Computed values

| Compound | Symmetry | System | Functional | Remark | Volume [Å^3/atom] |
|---|---|---|---|---|---|
| Ba3V1.5P0.5O8 | R-3m | random alloy | DFT-r2SCAN | - | 15.6 |
| B0.067Bi1.933Te3 | R-3m, rhombohedral | random substitutional alloy | r2SCAN+rVV10 | The cell didn't keep the structure that is given, since its atoms moved up to 1.2 Å from their sites, so its values are those of a distorted form | 34.9 |